Formula; Space group; System; Functional; Remark; Result
2H-MoTe2; -; Al_{i} center; DD-RSH-CAM; "a lower state may be missing; a further charge may be stable; a charge may not be stable; this method missed its lab check"; most positive stable charge state 2 e
1T-HfS2; -; F_{i} center; r2SCAN+rVV10 with HSE06 band edges; a lower state may be missing; "most positive stable charge state 1 e; lowest thermodynamically stable charge state -1 e"
In3AlAs4; P-43m; Ge on In's site, an ordered alloy; DD-RSH-CAM; this method missed its lab check; "most positive stable charge state 1 e; lowest thermodynamically stable charge state 0.00 e"
TeZn; F-43m, #216; Ru_{i} center; r2SCAN+rVV10 with HSE06 band edges; "a lower state may be missing; a further charge may be stable"; most positive stable charge state 2 e
4H-CSi; -; Sr_{Si} center, lattice site of multiplicity 2 and Wyckoff letter a, bonded to 4 C, bond lengths averaging 1.88 Å; DD-RSH-CAM; -; "most positive stable charge state 2 e; lowest thermodynamically stable charge state -2 e"
tetragonal PbTiO3; P4mm; Cl on O's site, on the 1b site with 1 Ti neighbours at a mean 1.76 Å; r2SCAN with HSE06 band edges; "a further charge may be stable; this method missed its lab check"; "most positive stable charge state 1 e; lowest thermodynamically stable charge state 0.00 e"
A-La2O3; -; Ta_{La} center; r2SCAN with HSE06 band edges; a further charge may be stable; "most positive stable charge state 2 e; lowest thermodynamically stable charge state -4 e"
GaSb-I; -; Mg_{Ga} center; DFT-HSE06; not checked against measurements; "most positive stable charge state 0.00 e; lowest thermodynamically stable charge state -1 e"